According to r²SCAN, B incorporated on the Sb sublattice in Al$_{8}$SbAs$_{7}$ (#216) (ordered phase of the alloy) has a r$_{min}$(B–Al), charge state q = -1 of 2.09 angstrom, an off-centre displacement of the B atom at charge -1 of 0.05 angstrom, a r$_{min}$(B–Al), charge state q = -2 of 2.07 angstrom and an off-centre displacement of the B atom at charge -2 of 0.02 angstrom.